{"formula": "gaseous Se(NH2)(OiPr)⁻", "case": "doublet, anion of: amido(isopropoxo)selenium", "xc": "ωB97X-D3(BJ)", "Hirshfeld charge on Se [e]": -0.19, "net charge on the amido ligand from Hirshfeld population analysis [e]": -0.25, "net charge on the O-i-Pr group from Hirshfeld population analysis [e]": -0.56, "Hirshfeld spin population ρ_spin(Se)": 0.59, "Hirshfeld spin population ρ_s(amido)": 0.20, "Hirshfeld spin population on the isopropoxide ligand": 0.20}
{"formula": "gaseous SeCl(OMe)⁺", "case": "doublet, cation of: chloro(methoxo)selenium", "xc": "ωB97X-D3(BJ)", "Hirshfeld charge on Se [e]": 0.67, "Hirshfeld charge on Cl [e]": 0.14, "Hirshfeld charge of the OMe group [e]": 0.18, "Hirshfeld spin population ρ_spin(Se)": 0.63, "Hirshfeld spin population ρ_spin(Cl)": 0.13, "sum of Hirshfeld atomic spin populations over the methoxo ligand": 0.24}
{"formula": "gaseous SeH(OEt)⁻", "case": "doublet, anion of: ethoxohydridoselenium", "xc": "ωB97X-D3(BJ)", "Hirshfeld charge on Se [e]": -0.42, "Hirshfeld atomic charge of the terminal H on the Se centre [e]": -0.01, "Hirshfeld charge on the ethoxy ligand [e]": -0.57, "Hirshfeld spin population ρ_spin(Se)": 0.56, "Hirshfeld spin on the terminal H bound directly to the central Se": 0.01, "ethoxy group spin population (Hirshfeld)": 0.42}
{"formula": "gaseous SeMe(SMe)⁻", "case": "doublet, anion of: (methanethiolato)(methyl)selenium", "xc": "ωB97X-D3(BJ)", "Hirshfeld charge on Se [e]": -0.34, "methyl ligand charge (Hirshfeld) [e]": -0.15, "Hirshfeld charge on the methanethiolato ligand [e]": -0.51, "Hirshfeld spin population ρ_spin(Se)": 0.50, "spin population on the CH₃ ligand from Hirshfeld analysis": 0.03, "Hirshfeld spin population on the methanethiolato ligand": 0.47}